First-principles data

Calculations on the transition state of the gas-phase ligand exchange Co(acac)2 + BH3 → CoH(acac) + BH2OC(CH3)(CHC(CH3)(O)) (quartet path, step 2 of 2; acac: acetylacetonate) with ωB97X-D3(BJ) yield a B-O internuclear distance for the bond formed in going from reactants to products of 1.45 Å and a boron-oxygen bond order from Mayer analysis for the bond that the reaction forms of 1.00.
With B3LYP-D4/C-PCM, we obtain for the first transition state in the aqueous cleavage of the B-O bond of B(OH)2-OPO(OH)2 (a cluster model of borophosphosilicate glass) by HF with H3O⁺ (3 further explicit waters, etchant at 1 mol/L, its parts already together, associative path; at this point: B-F forms) a boron–oxygen separation along the bond to the leaving group of 1.432 Å, an imaginary-mode frequency νi (magnitude) of 236 cm⁻¹, an interatomic distance r(B-F) for the developing bond of 1.962 Å and a ∠(incoming group···central atom–leaving group) of 96 °.
Calculations on the second intermediate in the aqueous cleavage of the B-O bond of B(OH)2-OSi(OH)3 (a cluster model of borosilicate glass) by H2SO4 (3 further explicit waters, etchant at 1 mol/L, its parts already together, associative path; at this point: adduct) with B3LYP-D4/C-PCM yield a boron–oxygen separation along the bond to the leaving group of 1.539 Å.
With ωB97X-D3(BJ), we obtain for gaseous B(OH)3 (name: trihydroxyborane) a B–O distance (center to ligand) of 1.372 Å and a θ(O–B–O) of 120 °.
Calculations on aqueous [B(OH)2F-OSiH3]⁻ (before the bond indicated by the dash is attacked) with B3LYP-D4/C-PCM yield a boron–oxygen separation along the bond to the leaving group of 1.477 Å.
Calculations on aqueous B(OH)2-OPO(OH)2 (before any attack on the bond shown by the dash) with B3LYP-D4/C-PCM yield a boron–oxygen separation along the bond to the leaving group of 1.401 Å.
With B3LYP-D4/C-PCM, we obtain for the intermediate in the aqueous cleavage of the B-O bond of B(OH)2-OSi(OH)3 (a cluster model of borosilicate glass) by NH2O⁻ (3 further explicit waters, etchant at 1 mol/L, associative path; at this point: adduct) a boron–oxygen separation along the bond to the leaving group of 1.476 Å.
Calculations on gaseous B(OiPr)⁺ (doublet, cation of: isopropoxoboron) with ωB97X-D3(BJ) yield a distance between B and O of 1.210 Å.
Calculations on the second transition state in the aqueous cleavage of the B-O bond of B(OH)2-OSi(OH)3 (a cluster model of borosilicate glass) by HF with HCl (3 further explicit waters, etchant at 1 mol/L, its parts already together, associative path; at this point: H transfer) with B3LYP-D4/C-PCM yield a boron–oxygen separation along the bond to the leaving group of 1.546 Å and an imaginary-mode frequency νi (magnitude) of 512 cm⁻¹.
With B3LYP-D4/C-PCM, we obtain for the intermediate in the aqueous cleavage of the B-O bond of [B(OH)2F-OSiH3]⁻ (a cluster model of borosilicate glass) by water (helped by H3PO4) (3 further explicit waters, etchant at 1 mol/L, dissociative path; at this point: with the bond broken and nothing in its place) a boron–oxygen separation along the bond to the leaving group of 4.581 Å.
Calculations on the first transition state in the aqueous cleavage of the B-O bond of B(OH)2-OSi(OH)3 (a cluster model of borosilicate glass) by water (helped by NH4⁺) (3 further explicit waters, etchant at 1 mol/L, associative path; at this point: B-O forms) with B3LYP-D4/C-PCM yield a boron–oxygen separation along the bond to the leaving group of 1.395 Å, an imaginary-mode frequency νi (magnitude) of 228 cm⁻¹, an interatomic distance r(B-O) for the developing bond of 2.011 Å and a ∠(incoming group···central atom–leaving group) of 101 °.
With B3LYP-D4/C-PCM, we obtain for the second transition state in the aqueous cleavage of the B-O bond of BF2-OSi(OH)3 (a cluster model of borosilicate glass) by water (3 further explicit waters, in pure water, associative path; at this point: 3 H transfers) a boron–oxygen separation along the bond to the leaving group of 1.537 Å and an imaginary-mode frequency νi (magnitude) of 416 cm⁻¹.
Calculations on gaseous BOBr⁻ (doublet, anion of: bromooxoboron) with ωB97X-D3(BJ) yield a distance between B and O of 1.237 Å, a distance between B and Br of 2.213 Å and a Br-B-O bond angle of 128 °.
Calculations on the fourth transition state in the aqueous cleavage of the B-O bond of B(OH)F-OSi(OH)3 (a cluster model of borosilicate glass) by water (3 further explicit waters, in pure water, associative path; at this point: B-O breaks) with B3LYP-D4/C-PCM yield a boron–oxygen separation along the bond to the leaving group of 1.912 Å and an imaginary-mode frequency νi (magnitude) of 203 cm⁻¹.